Computed values

When a Hg-for-Si substitution (HgSi) in 4H-silicon carbide (4H structure, defect charge -1, electron spin 1/2, hexagonal silicon lattice position, roughly C1 symmetry) is calculated with DD-PBE0 on HSE06 geometries, the N↑ − N↓ summed over all C atoms is 0.83 electrons, the N↑ − N↓ summed over all Hg atoms is 0.11 electrons and the N↑ − N↓ summed over all Si atoms is 0.06 electrons.